DFT results

K2La2PaSe6 (space group C2/m) was studied in r2SCAN+rVV10, where its average partial charge on potassium by Bader partitioning equals 0.82 e, its average partial charge on lanthanum by Bader partitioning equals 1.85 e, its average partial charge on protactinium by Bader partitioning equals 2.12 e and its average partial charge on selenium by Bader partitioning equals -1.24 e.

Cu7Zn4Ga (space group P-1) was studied in r2SCAN, where its average partial charge on copper by Bader partitioning equals -0.12 e, its average partial charge on zinc by Bader partitioning equals 0.16 e and its average partial charge on gallium by Bader partitioning equals 0.19 e.

Within r2SCAN, Co4InGe6 (space group I-42m) is found to have an average partial charge on cobalt by Bader partitioning of -0.31 e, an average partial charge on indium by Bader partitioning of 0.68 e and an average partial charge on germanium by Bader partitioning of 0.10 e.

Within r2SCAN, Y2Pt4SnSi3 (space group P-4m2) is found to have an average partial charge on yttrium by Bader partitioning of 1.83 e, an average partial charge on platinum by Bader partitioning of -1.61 e, an average partial charge on tin by Bader partitioning of 0.66 e and an average partial charge on silicon by Bader partitioning of 0.71 e.

Within r2SCAN+rVV10, Rb2TlTaSe4 (space group I-42m) is found to have an average partial charge on rubidium by Bader partitioning of 0.81 e, an average partial charge on thallium by Bader partitioning of 0.52 e, an average partial charge on tantalum by Bader partitioning of 1.82 e and an average partial charge on selenium by Bader partitioning of -0.99 e.

Within r2SCAN, RbAg(NO3)2 (space group P21/c) is found to have an average partial charge on rubidium by Bader partitioning of 0.91 e, an average partial charge on silver by Bader partitioning of 0.78 e, an average partial charge on nitrogen by Bader partitioning of 0.89 e and an average partial charge on oxygen by Bader partitioning of -0.58 e.

Ti5CuBi3 (space group P6_3/mcm) was studied in r2SCAN, where its average partial charge on titanium by Bader partitioning equals 1.05 e, its average partial charge on copper by Bader partitioning equals -1.10 e and its average partial charge on bismuth by Bader partitioning equals -1.39 e.

ZrCo3Ge2 (space group C2/m) was studied in r2SCAN, where its average partial charge on zirconium by Bader partitioning equals 1.67 e, its average partial charge on cobalt by Bader partitioning equals -0.25 e and its average partial charge on germanium by Bader partitioning equals -0.45 e.

Within r2SCAN, V3WRu2 (space group P4/mmm) is found to have an average partial charge on vanadium by Bader partitioning of 1.00 e, an average partial charge on tungsten by Bader partitioning of -0.70 e and an average partial charge on ruthenium by Bader partitioning of -1.14 e.

Within r2SCAN+rVV10, PtPS4 (space group P-1) is found to have an average partial charge on platinum by Bader partitioning of 0.38 e, an average partial charge on phosphorus by Bader partitioning of 1.54 e and an average partial charge on sulfur by Bader partitioning of -0.48 e.

Within r2SCAN, B4TeO8 (space group C2/c) is found to have an average partial charge on boron by Bader partitioning of 2.44 e, an average partial charge on tellurium by Bader partitioning of 2.49 e and an average partial charge on oxygen by Bader partitioning of -1.53 e.

CsReO2Cl4 (space group P2_1/c) was studied in r2SCAN, where its average partial charge on cesium by Bader partitioning equals 0.90 e, its average partial charge on rhenium by Bader partitioning equals 2.66 e, its average partial charge on oxygen by Bader partitioning equals -0.70 e and its average partial charge on chlorine by Bader partitioning equals -0.54 e.

Y2Zn5Si (space group Cmcm) was studied in r2SCAN, where its average partial charge on yttrium by Bader partitioning equals 1.67 e, its average partial charge on zinc by Bader partitioning equals -0.42 e and its average partial charge on silicon by Bader partitioning equals -1.23 e.

Zr3AuC2 (space group P6_3/mmc) was studied in r2SCAN, where its average partial charge on zirconium by Bader partitioning equals 1.84 e, its average partial charge on gold by Bader partitioning equals -1.29 e and its average partial charge on carbon by Bader partitioning equals -2.11 e.

Cu5Cr2O10 (space group P-1) was studied in r2SCAN+U, where its average partial charge on copper by Bader partitioning equals 1.20 e, its average partial charge on chromium by Bader partitioning equals 2.11 e and its average partial charge on oxygen by Bader partitioning equals -1.02 e.

Within r2SCAN, CaZrMn4Si4 (space group P4/mmm) is found to have an average partial charge on calcium by Bader partitioning of 1.35 e, an average partial charge on zirconium by Bader partitioning of 1.62 e, an average partial charge on manganese by Bader partitioning of 0.15 e and an average partial charge on silicon by Bader partitioning of -0.89 e.